{"formula": "low-density a-InGaZnO4 (ρ = 4.75 g/cm³)", "case": "Zn atom (neighbours O at 1.91, 1.92 and 2.08 Å; nearest metal Ga at 2.82 Å; 1.88 Å from the defect) at an O vacancy (charge +1; the missing O was bonded to 1 In, 1 Ga and 1 Zn; nearest metals In at 1.7 Å, Zn at 1.9 Å, Ga at 2.7 Å, Zn at 2.9 Å and Zn at 3.6 Å)", "xc": "LAK on r²SCAN geometries", "remark": "not checked against measurements; a learned potential made the glass; the isotropic part lacks core polarization; this form is never the stable one in HSE06", "isotropic ⁶⁷Zn hyperfine coupling constant [MHz]": 219, "smallest-magnitude principal value of the ⁶⁷Zn hyperfine tensor [MHz]": 208, "⁶⁷Zn hyperfine principal value (intermediate in magnitude) [MHz]": 210, "largest-magnitude ⁶⁷Zn A-tensor principal component [MHz]": 238}